## 4H-SiC [P63mc], Ru on Si's site, 4H polytype, hexagonal (h) Si site, charge +1, 1 unpaired electron, no free-carrier scattering, 1e20 defects/cm³, averaged over directions
r²SCAN + T-matrix and Boltzmann transport results
remark: this method missed its lab check on dopants that give free carriers; the defect's scattering is probably a little low; leaves out scattering by the defect's spin or reorientation; rough, as its electronic state depends on the k-points; sensitive to a small gap between the defect's levels
lattice thermal conductivity κL at 200 K: 261 W/m·K
lattice thermal conductivity κL at 400 K: 125 W/m·K
lattice thermal conductivity κL at 600 K: 86.5 W/m·K